Task: estimate the optB88-vdW result for Rb2NaAs (P63/mmc).
Answer: theoretical E_gap (HOMO-LUMO) 0.084 eV

Task: estimate the HSE06 result for Cu₂HfS₃ (P2₁/m).
Answer: mean atomic volume 19.6 Å³ per atom

Q: What does LDA give for a lead atom occupying a tin lattice site (Pb_Sn) in ZrSnS₃Se (Imm2) (1 in 4) (remark: doubtful: it includes the strain energy of another functional's geometry)?
A: The substitutional energy is 1.05 eV.

Task: estimate the LDA result for a (010) film of YAlO3 (about 11 Å thick (on the ordered crystal's own axes), with Se for the outermost O).
Answer: electron affinity (EA) 4.73 eV

Q: What does r2SCAN give for Lu substituting for Y in YTaN2 (R-3m) (1 in 7)?
A: The substitutional energy is -0.12 eV.

Task: estimate the PET-OMat-S (machine-learned potential) result for a neutral iron monovacancy (V_Fe) (next to 2 Co, 2 Fe, 6 Ni and 2 Pt) in Fe₃CoPtNi₃ (Fmmm) (32-atom cell, from the pure elements).
Answer: ΔEf 1.66 eV

Q: What does PBEsol give for a neutral yttrium antisite on the lanthanum site (Y_La) (site 3 of 3) in La₇YCo₃ (P3) (33-atom cell)?
A: The largest displacement of a host atom is 0.073 Å.

Task: estimate the PBEsol result for a gallium atom occupying a germanium lattice site (Ga_Ge) in SrRuFeGe₂ (I4̄m2) (10% Ga).
Answer: unit-cell edge length a 4.076 Å, lattice parameter c 10.87 Å, average of the 4 shortest interatomic distances from the doping site 2.451 Å and relative change in mean atomic volume 0.162 %

Q: What does HSEsol give for the (010) surface plane of CaAl₂O₄ (monocalcium aluminate) (P2₁/m) (9.4 Å film)?
A: The theoretical bandgap energy is 5.41 eV.

Q: What does SevenNet-l3i5 (machine-learned potential) give for In substituting for Al in Y2Co3AlGe4 (P-4m2) (1 in 4)?
A: The substitutional energy is 0.93 eV.

Task: estimate the PBEsol result for a neutral chlorine monovacancy (V_Cl) in CsCdCl₂Br (P4/mmm) (40-atom cell, from the pure elements) (remark: doubtful).
Answer: ΔEf 2.33 eV

Q: What does HSE06 give for a titanium atom occupying a tantalum lattice site (Ti_Ta) in TaO₂F (tantalum dioxyfluoride) (Imma) (1 in 8)?
A: The substitutional energy is 2.86 eV.

Task: estimate the r2SCAN result for the (112̄0) surface plane of ordered AlP₀.₂Sb₀.₈ (R3m) (6.4 Å film).
Answer: surface energy 0.67 J m⁻²

Task: estimate the r2SCAN result for Ni substituting for Pt in TiTaPtAl3 (Amm2) (1 in 6).
Answer: density of states within about 0.4 eV of the Fermi energy 0.460 states/eV per atom

Q: What does PBEsol give for WSi₃O₈ (C222)?
A: The density of states within about 0.4 eV of the Fermi energy is 0.466 states/eV per atom.

Q: What does PET-OMAD-S+D3(BJ) (machine-learned potential) give for Sn substituting for Te in chalcopyrite CuGaTe2 (I-42d) (1 in 16)?
A: The substitutional energy is 1.33 eV.

Task: estimate the r2SCAN result for a neutral titanium monovacancy (V_Ti) in TiNbC₂ (P4/mmm) (32-atom cell, from the pure elements).
Answer: ΔEf 6.59 eV

Task: estimate the rev-vdW-DF2 result for a sheet of ordered In₀.₅Ga₀.₅S (P6₃mc) (3 layers).
Answer: directionally averaged hole effective mass (harmonic mean) 3.369 m₀

Task: estimate the vdW-DF2 result for MnPd₁₀ (C2/m) (remark: doubtful: it includes the strain energy of another functional's geometry).
Answer: ΔHf 0.02 eV atom⁻¹

Q: What does PBEsol give for Mg₃Au₂In (Pmc2₁)?
A: The compression modulus is 61 GPa.

Task: estimate the r2SCAN result for the (0001) surface plane of D024 ZrPd₃ (P6₃/mmc) (6.9 Å film).
Answer: surface energy 1.81 J m⁻²

Task: estimate the mBEEF result for Hf₂AlB₆ (P6/mmm).
Answer: density of states within about 0.2 eV of the Fermi energy 0.142 states/eV per atom

Task: estimate the HISS result for MoPt4 (I4/m).
Answer: theoretical bandgap energy 0.00 eV

Task: estimate the PBEsol result for the (010) surface plane of Zr₄BTe₄ (C2/m) (7.5 Å film).
Answer: surface energy 1.23 J m⁻²

Q: What does HSEsol+SOC give for the (100) surface of PtSnSe (Pca21) (9.4 Å film) (remark: doubtful: it includes the strain energy of another functional's geometry)?
A: The surface energy is 1.12 J m⁻².

Q: What does PBEsol give for a neutral antimony monovacancy (V_Sb) in YZnSbO (P4/nmm) (32-atom cell)?
A: The theoretical E_gap (HOMO-LUMO) is 0.000 eV.

Task: estimate the PBEsol+DMFT result for the (110) surface plane of TaMn₂Si (Fm3̄m) (6.2 Å film).
Answer: maximum long-time d-shell magnetic moment in the paramagnetic phase 1.365 Bohr magnetons, instantaneous d-shell moment (maximum over sites) 2.340 Bohr magnetons and QP mass enhancement 2.429

Q: What does r2SCAN+D3(BJ)-ATM give for a sheet of Nb₂Te (P4/nmm) (1 layer)?
A: The energy of cleavage is 0.46 J m⁻².

Task: estimate the HISS result for ZnReF₆ (R3̄).
Answer: directionally averaged hole effective mass (harmonic mean) 4.685 m₀ and maximum spin magnetic moment on a single atom 1.867 Bohr magnetons

Q: What does MS-B86bl give for a sheet of AsNbO₄ (P1̄) (1 layer)?
A: The electron affinity (EA) is 3.12 eV.

Task: estimate the TM result for MgCuIn₄ (I4/mcm).
Answer: density of states within about 0.4 eV of the Fermi energy 0.304 states/eV per atom

Q: What does HSE12s give for the (100) surface of KHI2 (I4/mcm) (11.8 Å film)?
A: The theoretical bandgap energy is 4.79 eV.